Formula & Symmetry & Method & Calculated energy band gap [eV] \\
\hline
Ce2InBr8 & C2/m & HSE & 0.68 \\